compound  space group  theory  ρ [g/cm^3]  energy above the convex hull of competing phases [meV per atom]  atomization energy per atom [eV/atom]  electronic DOS g(EF) [per eV per atom]
LiMg3Mn3Ti7N14  P1  r2SCAN meta-GGA  4.73  53  5.53  0.06